First-principles data

Calculations on cubic FeGeRhRu in F-43m, No. 216 with GGA-PBEsol yield a formation energy of -0.23 eV/atom.
Calculations on tetragonal As3CsMg4 in P4/mmm, No. 123 with HSE06 yield a theoretical smallest direct gap of 1.959 eV.
With GGA-PBEsol, we obtain for In3GaAl2P4As2 in Cm a volume of 23.5 Å³/atom.
Calculations on monoclinic AlAs2BGaN in Cm, No. 8 with HSE12 yield a volume of 15.7 Å³/atom.
With r²SCAN, we obtain for KMnS2 in I-4m2 (remark: not the ground state; without LO-TO splitting) a highest zone-center phonon of 325 cm-1.
Calculations on tetragonal Fe2Mn3 in P4/mmm, No. 123 with PET-OMat-S (machine-learned potential) yield a bulk modulus of 190 GPa.
With MS-B86bl, we obtain for orthorhombic NbPt in Pmma, No. 51 (remark: doubtful: it includes the strain energy of another functional's geometry) a formation energy of -0.71 eV/atom.
With HSE06, we obtain for LaTiBN in P4/nmm (on the lattice of LaRuBN) a density of states within about 0.2 eV of the Fermi level of 0.421 states/eV per atom.